First-principles data

Task: estimate the r2SCAN result for the (001) surface of Ca2V2O7 (space group P-1) (outermost layer O, subsurface O and O, from the bulk band edges).
Answer: electron affinity 5.3 eV

Task: estimate the r2SCAN result for the (11-20) surface of Zr3Co2CuAl3 (space group P-62m) (outermost layer Zr, subsurface Co2Cu).
Answer: work function 3.8 eV

Q: What does r2SCAN with HSE06 band edges give for Se-site F (F_Se) in Ag2Al2Se3S (space group C2) (site 2a: 0 0.71 0)?
A: The emission width at 300 K (hole capture at charge -1) is 0.38 eV.

Q: What does HSE06 give for Si-site C neighboring interstitial O (C_Si–O_i) in beta-Si3N4 (remark: some electrons of C_Si–O_i(-6) may be the host's own; C_Si–O_i(-6) may not be converged; C_Si–O_i can rearrange into a lower defect)?
A: The metastable transition level above valence band (-5/-6) is 5.66 eV and the metastable transition level below conduction band (-5/-6) is 0.11 eV.

Q: What does r2SCAN+rVV10 give for the (0001) surface of Sb2Te3 (space group P-3m1) (outermost layer Te, subsurface Sb, from the bulk band edges)?
A: The ionization energy is 4.7 eV.

Task: estimate the PBE0 result for Ge-site Ga neighboring O-site N (Ga_Ge–N_O) in argutite (GeO2) (remark: Ga_Ge–N_O(+4) may not be converged; the host may rearrange around N_O(+4)).
Answer: binding energy (positive if they attract) (Ga_Ge(0) + N_O(+4) → Ga_Ge–N_O(+4)) 3.38 eV

Q: What does HSE06 give for Sr on Hf's site next to Y on Hf's site in HfO2 (space group Pca21)?
A: The metastable transition level above valence band (-1/-2) is 1.60 eV, the metastable transition level below conduction band (-1/-2) is 4.49 eV, the metastable transition level above valence band (-2/-3) is 1.27 eV and the metastable transition level below conduction band (-2/-3) is 4.82 eV.

Q: What does HSE06 give for Te on Si's site next to interstitial Cl in diamond cubic Si (space group Fd-3m) (remark: Te_Si–Cl_i(+3) is lower with its parts further apart; at or just beyond a band edge in HSE06)?
A: The transition level above valence band (+3/+1) is -0.08 eV and the transition level below conduction band (+3/+1) is 1.22 eV.

Task: estimate the HSE06 result for the (0001) surface of Ba3Ta6Si4O26 (space group P-62m) (outermost layer 6 O, subsurface 3 Ta, from the bulk band edges).
Answer: ionization energy 9.1 eV

Task: estimate the r2SCAN result for a substitutionally disordered alloy of Y0.375Gd0.625NbO4 (space group C2/c).
Answer: volume 13 Å³/atom

Q: What does r2SCAN give for the (001) surface of Be2Ge2AsP3 (space group C2) (outermost layer a half-occupied layer of As, subsurface Be, from the bulk band edges)?
A: The ionization energy is 4.8 eV.

Q: What does r2SCAN with HSE06 band edges give for B-site Si (Si_B) in Tm3B5O12 (space group Pmna) (Wyckoff site 4h, x = 0, y = 0.46, z = 0.85)?
A: The unpaired electrons (charge +1) is 0.00, the unpaired electrons (charge 0) is 1 and the unpaired electrons (charge -1) is 0.00.

Task: estimate the r2SCAN+rVV10 with HSE06 band edges result for an Ag antisite on the Hg site (Ag_Hg) in Ag2HgSnSe4 (space group Pmn21).
Answer: unpaired electrons (charge 0) 1 and unpaired electrons (charge -1) 0.00

Q: What does r2SCAN+rVV10 give for the (110) surface of C20H26CoF8N4O10 (space group P-1) (outermost layer H (out of C2OH), subsurface C (out of C2OH), 2 H (out of FH2), HN (out of H2N), CH (out of COH), C, OH (out of OFH), CN, a half-occupied layer of H and CF and, on the other side, outermost layer a half-occupied layer of H, subsurface F (out of OFH), O (out of COH), H (out of H2N), F (out of FH2), COH (out of C2OH), O, CoC2, O, C2O (out of C2OH) and FH2)?
A: The empty surface states below conduction bottom is 0.42 eV and the mean tensile surface stress averaged over directions is 0.1 N/m.

Task: estimate the r2SCAN with HSE06 band edges result for a vacancy on the Cd sublattice (V_Cd) in CdZnGe2P4 (space group I-4) (in the growth regime where the defect forms most readily).
Answer: formation energy with Fermi level in mid gap 1.59 eV

Task: estimate the r2SCAN result for a neutral vacancy on the Zn sublattice (V_Zn) in Zr6Cu7Zn16 (space group Fm-3m) (32f site at (0.12, 0.12, 0.12), Zn-rich conditions) (remark: ends as Cu on Zn's site beside a vacancy of Cu).
Answer: unrelaxed formation energy 1.84 eV and change of net moment 0.0 μB

Q: What does r2SCAN give for the (001) surface of ZrMnIr (space group Imma) (ending in Zr over 2 Ir and Zr)?
A: The work function is 3.5 eV.

Task: estimate the r2SCAN result for a dilute Si dopant in filled beta-manganese Mo3Co2N (remark: it replaces Co; with a chemical potential of 0.0 eV for the replaced atom).
Answer: heat of solution from its element -1.35 eV

Task: estimate the r2SCAN result for the (100) surface of CoV2S4 (space group C2/m) (ending in half a plane of Co over S).
Answer: outer atoms move out from slab middle (Co) -0.49 Å

Task: estimate the r2SCAN result for the (103) surface of anti-K2NiF4-type Ca4P2O (outermost layer a half-occupied layer of Ca, subsurface P, from the bulk band edges).
Answer: ionization energy 2.1 eV

Task: estimate the r2SCAN result for the (101) surface of SrCaZn2F8 (space group I-4) (outermost layer SrF, subsurface F, from the bulk band edges).
Answer: ionization energy 7.0 eV

Q: What does r2SCAN give for the (110) surface of W5Ge3 (space group I4/mcm) (outermost layer a half-occupied layer of Ge, subsurface W2Ge)?
A: The work function is 4.7 eV.

Q: What does r2SCAN give for the (100) surface of BiCuO3 (space group Pnma) (ending in Bi over 2 O)?
A: The surface energy is 1.1 J/m2.

Task: estimate the r2SCAN+rVV10 with HSE06 band edges result for interstitial Se in MgCd3Se4 (space group P-43m) (in the growth that favours it most).
Answer: formation energy with Fermi level at valence band top (charge +4) 2.05 eV, formation energy with Fermi level at valence band top (charge +3) 1.50 eV, formation energy with Fermi level at valence band top (charge +2) 1.15 eV, formation energy with Fermi level at valence band top (charge +1) 1.19 eV, formation energy with Fermi level at valence band top (charge 0) 1.61 eV and formation energy with Fermi level at valence band top (charge -1) 4.24 eV